Computed values

formula, space group, case, theory, remark, result
"bare CoSi2(111), ending in a Si-Co-Si trilayer", -, "surface Si atom (bonded to H, 3 Co and 3 Si; 0.1 Å below the adsorbate-free surface's top heavy atom) beside reacted SiH3(NEt2) (split into C4H12NSi (on Co and Si) and H (on Co and Si)), coverage 0.91 per nm²", r2SCAN+rVV10, other products may be lower, Si-H bond distance 1.71 angstrom; Si-Co bond length (min) 2.19 angstrom; largest bond length d(Si–Co) 2.22 angstrom; Si-Si bond length (min) 2.56 angstrom; largest bond length d(Si–Si) 2.61 angstrom
clean Ru(0001) surface, -, "Si atom (in SiH; bonded to H, and to 3 Ru of the surface) of the adsorbed product of the step SiH3* → SiH2* + H* (earlier: SiH4 dissociates at its bond to H), coverage 0.99 × 10¹⁴ cm⁻²", r2SCAN+rVV10, the product may have lower forms, Si-H bond distance 1.49 angstrom; distance from Si to the nearest surface Ru atom 2.34 angstrom; longest Si–Ru bond length to the surface 2.35 angstrom; z coordinate relative to the highest non-hydrogen atom of the slab without adsorbate 1.8 angstrom
polar orthorhombic hafnium(IV) oxide, "Pca2₁, #29", "H-Si pair (Hᵢ–Si_Hf), C1-symmetric defect with net charge -1", r2SCAN, -, bond length r(Si–H) in the defect centre 1.398 angstrom; net integrated spin magnetization 0 μB
"Si(100)(2×1) with 0.5 ML OH and 0.5 ML H paired on each dimer, with OH confined to one side of the row", -, surface Si atom (bonded to H and 3 Si; 1.5 Å below the surface's top heavy atom; one of 4 alike), r2SCAN+rVV10, -, Si-H bond distance 1.49 angstrom; Si-Si bond length (min) 2.35 angstrom; largest bond length d(Si–Si) 2.42 angstrom
amorphous SiO₂ with a surface OH density of 4.1 nm⁻², -, "Si atom (in C2H7NSi; bonded to H and N, and to 2 O of the surface) of the adsorbed product of the step O-H* + O-SiH(NMe2)2* → (O)2SiH(NMe2)* + HNMe2 (earlier: SiH(NMe2)3 binds at O-H and loses NMe2 as HNMe2), coverage 0.69 × 10¹⁴ cm⁻²", r2SCAN+rVV10, "one small patch, and a learned potential made the glass; the surface is metastable, as it has a lower form; the product may have lower forms", Si-H bond distance 1.47 angstrom; Si-N bond distance 1.68 angstrom; distance from Si to the nearest surface O atom 1.63 angstrom; longest Si–O bond length to the surface 1.66 angstrom; z coordinate relative to the highest non-hydrogen atom of the slab without adsorbate 0.2 angstrom
clean W(110) surface, -, "Si atom (in SiH; bonded to H, and to 4 W of the surface) of reacted SiH2I2 (split into SiH2 (on W) and 2 × I (on W)), coverage 0.88 × 10¹⁴ cm⁻²", r2SCAN+rVV10, other products may be lower, Si-H bond distance 1.49 angstrom; distance from Si to the nearest surface W atom 2.45 angstrom; longest Si–W bond length to the surface 3.05 angstrom; z coordinate relative to the highest non-hydrogen atom of the slab without adsorbate 1.9 angstrom
clean Cu(111) surface, -, "Si atom (in Cl2HSi; bonded to H and 2 Cl, and to 3 Cu of the surface) of reacted SiHCl3 (split into Cl2HSi (on Cu) and Cl (on Cu)), coverage 1.14 × 10¹⁴ cm⁻²", r2SCAN+rVV10, other products may be lower, Si-H bond distance 1.60 angstrom; Si-Cl bond length (min) 2.06 angstrom; largest bond length d(Si–Cl) 2.09 angstrom; distance from Si to the nearest surface Cu atom 2.27 angstrom; longest Si–Cu bond length to the surface 2.83 angstrom; z coordinate relative to the highest non-hydrogen atom of the slab without adsorbate 1.9 angstrom
bare Ir(111), -, "Si atom (in SiH; bonded to H, and to 3 Ir of the surface) of reacted SiH2 (split into SiH (on Ir) and H (on Ir)), coverage 0.98 per nm²", r2SCAN+rVV10, other products may be lower, Si-H bond distance 1.48 angstrom; distance from Si to the nearest surface Ir atom 2.30 angstrom; longest Si–Ir bond length to the surface 2.36 angstrom; z coordinate relative to the highest non-hydrogen atom of the slab without adsorbate 1.7 angstrom
"bare, unpassivated (110) RuAl", -, "Si atom (in SiH; bonded to H, and to 2 Ru of the surface) of reacted SiH3 (split into SiH (on Ru) and 2 × H (on Ru)), coverage 1.00 × 10¹⁴ cm⁻²", r2SCAN+rVV10, other products may be lower, Si-H bond distance 1.50 angstrom; Si–Ru bond length to the surface 2.27 angstrom; z coordinate relative to the highest non-hydrogen atom of the slab without adsorbate 1.8 angstrom
"Si0.5Ge0.5(100)-(2×1), with one H on each dimer atom", -, "surface Si atom (bonded to H, Si and Ge, and to N of the adsorbate; level with the adsorbate-free surface's top heavy atom) beside reacted Sn(NMe2)4 (split into C6H18N3Sn (on Ge) and C2H6N (on Si)), coverage 0.82 per nm²", r2SCAN+rVV10, one random arrangement of the alloy; other products may be lower, Si-H bond distance 1.50 angstrom; length of the Si–Si bond 2.36 angstrom; Si-Ge bond distance 2.39 angstrom; d(Si–N_ads) 1.73 angstrom